First-principles data

Crystal, System, Functional, Remark, Result
amorphous Si3N4 with 4.3 NH2 and 4.3 NH per nm², "reaction [C2H3O2]* + Hf(OtBu)4 → OtBu* + [C2H3O2]Hf(OtBu)3 (Hf(OtBu)4 = tetrakis(tert-butoxo)hafnium) at a full inhibitor layer of acetic acid (bound by AcOH + NH2* → C2H3O2* + NH3; 4.3 per nm²), less one molecule per cell,, 1.16 nm² cell", optB88-vdW//r²SCAN+rVV10, not checked against measurements; an unconfirmed saddle; its edge-sharing tetrahedra may be unusually reactive; one patch of a glass that a learned potential made; the slab has a lower form, transition-state energy relative to the separated reactants 1.56 eV
pristine Ru(0001), "reaction RuO4 → RuO3* + O* at a full inhibitor layer of trichloro(propyl)silane (bound by Si(nPr)Cl3 → SiC3H7Cl* + 2 Cl*; 1.3 per nm²), less one molecule per cell,, 1.57 nm² cell", optB88-vdW//r²SCAN+rVV10, "not checked against measurements; from a constrained structure, not a true saddle; its electronic state is in doubt", "transition-state energy relative to the separated reactants -4.71 eV; increase in TS energy caused by the inhibitor, relative to the uninhibited surface, each at its best site -0.15 eV"
amorphous SiO2 surface bearing 4.1 OH groups per nm², "reaction O-H* + RuO4 → O-RuO3(OH)* at a full inhibitor layer of butanoic acid (bound by nPrCOOH + OH* → C4H7O2* + H2O; 3.4 per nm²), less one molecule per cell,, 1.45 nm² cell", optB88-vdW//r²SCAN+rVV10, not checked against measurements; one patch of a glass that a learned potential made; the slab has a lower form, "transition-state energy relative to the separated reactants 0.64 eV; activation barrier from the adsorbed state 1.22 eV; increase in TS energy caused by the inhibitor, relative to the uninhibited surface, each at its best site 0.11 eV; adsorbed-product state energy with respect to the isolated reactants 0.58 eV"
amorphous Al2O3 surface bearing 7.2 OH groups per nm², "reaction [CH3S]* + MoO2Cl2 → Cl* + [CH3S]MoO2Cl at a full inhibitor layer of methanethiol (bound by MeSH + OH* → CH3S* + H2O; 4.5 per nm²), 1.11 nm² cell", HSE06-D3(BJ)//r²SCAN+rVV10, not checked against measurements; an unconfirmed saddle; one patch of a glass that a learned potential made; the slab has a lower form, transition-state energy relative to the separated reactants -0.47 eV; activation barrier from the adsorbed state 0.93 eV